First-principles data

When Ti2CTe2 (I4/mmm, tetragonal) (at 6 GPa) is calculated with PBE+D3(BJ), the electronic DOS in a window of about ±0.2 eV centered on the Fermi energy is 0.692 states/eV per atom. When a 2D slab of germanium monosulfide is calculated with HSE, the calculated VBM–CBM gap is 2.43 eV. When Na3Cl2Br (P-6m2, hexagonal) is calculated with GGA-PBEsol, the directional harmonic mean hole mass ⟨1/mh*⟩⁻¹ is 1.057 mₑ, the Hill shear modulus is 10.80 GPa, the Hill Young's modulus EH is 28.15 GPa, the elastic stiffness constant C11 is 39.62 GPa and the elastic stiffness constant C12 is 16.93 GPa. We ran LDA on Hf2ZrNbO8 (Pmm2) (+1.2% biaxial strain in the (010) plane) and found that its mean atomic volume is 10.6 Å³ per atom.